Computed values

At the PW91 level, Cd₃ZnSe₄ in P3m1, no. 156 (+4.5% [112̄0] uniaxial strain) shows a hole conductivity effective mass (directional harmonic mean) of 0.197 m_e.
At the PW91 level, a freestanding sheet of BiAsSe₂Te (under an in-plane biaxial strain of +2%) (remark: doubtful) shows a hole conductivity effective mass (directional harmonic mean) of 0.713 m_e.
According to PBEsol+D3, anti-Ruddlesden–Popper Ba₄As₂O in I4/mmm, no. 139 ((100)-plane biaxial strain: +2.4%, cell clamped out of plane) has a hole conductivity effective mass (directional harmonic mean) of 0.282 m_e, a strain-induced change in total energy of 12.18 meV atom⁻¹ and an average in-plane normal stress (+ tensile, − compressive) of 2.399 GPa.
According to DFT (r2SCAN), a sheet of WMoSe4 (+3% biaxial strain in its plane) has a hole conductivity effective mass (directional harmonic mean) of 1.914 m_e, a strain-induced change in total energy of 24.75 meV atom⁻¹ and a mean in-plane 2D stress (positive = tensile) of 4.012 N/m.
According to DFT (LDA), YSc₂InN₄ in R3m, no. 160 (biaxially strained by -2.4% in the (0001) plane) has a hole conductivity effective mass (directional harmonic mean) of 0.401 m_e.
At the DFT-PBE level, Sc2LuAlO6 in R3 shows a hole conductivity effective mass (directional harmonic mean) of 1.971 m_e, a G_Hill of 81.29 GPa, a VRH-averaged elastic modulus E of 211.5 GPa, a C11 of 312.7 GPa and a C12 of 147.1 GPa.
According to DFT (r2SCAN), ScNiAs in F4̄3m, no. 216 has a hole conductivity effective mass (directional harmonic mean) of 0.272 m_e.
According to DFT (LDA), magnesium oxide in Fm3̄m, no. 225 has a hole conductivity effective mass (directional harmonic mean) of 0.860 m_e.
At the DFT-PBEsol level, lithium niobate in C2/m, no. 12 shows a hole conductivity effective mass (directional harmonic mean) of 1.458 m_e.
According to BLYP, monoclinic zirconia (remark: doubtful) has a hole conductivity effective mass (directional harmonic mean) of 2.721 m_e.
At the DFT (LDA) level, SiGe₅N₈ in Pm, no. 6 (biaxially strained by -0.75% in the (001) plane) (remark: doubtful) shows a hole conductivity effective mass (directional harmonic mean) of 1.453 m_e.
According to PBEsol+D3(BJ), cesium strontium chloride in Cmcm, no. 63 (biaxially strained by +1.5% in the (100) plane) (remark: doubtful: it relaxed to a cell whose proportions differ from the given one's by over 8%) has a hole conductivity effective mass (directional harmonic mean) of 1.481 m_e, a strain-induced change in total energy of 2.324 meV atom⁻¹ and an average in-plane normal stress (+ tensile, − compressive) of 0.821 GPa.
At the DFT (r2SCAN) level, Ba₃HfTi₂O₉ in Cmmm, no. 65 (remark: doubtful) shows a hole conductivity effective mass (directional harmonic mean) of 1.416 m_e.
According to DFT (LDA), mercuric sulfate in F4̄3m, no. 216 (remark: doubtful) has a hole conductivity effective mass (directional harmonic mean) of 6.085 m_e.
According to DFT-PBEsol, MgMnTe₂ in Cm, no. 8 (remark: doubtful) has a hole conductivity effective mass (directional harmonic mean) of 0.855 m_e.
At the DFT-PBE level, alpha-quartz-type carbon dioxide (at 10 GPa) (remark: doubtful) shows a hole conductivity effective mass (directional harmonic mean) of 1.759 m_e.
At the DFT (r2SCAN) level, Ga₂Al₃BN₆ in P3m1, no. 156 shows a hole conductivity effective mass (directional harmonic mean) of 0.776 m_e.
At the DFT-PBE level, NaLiTaNbO₆ in R3, no. 146 (-0.5% [11̄00] uniaxial strain) shows a hole conductivity effective mass (directional harmonic mean) of 2.961 m_e, a strain-induced change in total energy of 0.184 meV atom⁻¹ and a uniaxial stress (tension positive) of -0.808 GPa.
At the mBJ level, Na2CO3 in C2/m (remark: doubtful) shows a hole conductivity effective mass (directional harmonic mean) of 4.243 m_e.
According to DFT (r2SCAN), Y₂Sc₂AlInN₆ in P2/m, no. 10 ((001)-plane biaxial strain: -4.5%, cell clamped out of plane) (remark: doubtful) has a hole conductivity effective mass (directional harmonic mean) of 0.460 m_e.
Measurements on unstrained PbS (halite, Fm-3m) find a hole mass of 0.1 m_e (density-of-states). According to DFT-PBE, lead sulfide in Fm3̄m, no. 225 (fixed BaS cell) has a hole conductivity effective mass (directional harmonic mean) of 0.272 m_e.
At the DFT (r2SCAN) level, Sc2O3 in Pbcn shows a hole conductivity effective mass (directional harmonic mean) of 1.386 m_e.
At the DFT (LDA) level, WMoS₃Te in P3m1, no. 156 (biaxially strained by -1.5% in the (0001) plane) shows a hole conductivity effective mass (directional harmonic mean) of 0.876 m_e.
According to PW91, SnSi₂O₆ in C222, no. 21 ((100)-plane biaxial strain: +3%, cell clamped out of plane) (remark: doubtful) has a hole conductivity effective mass (directional harmonic mean) of 2.271 m_e.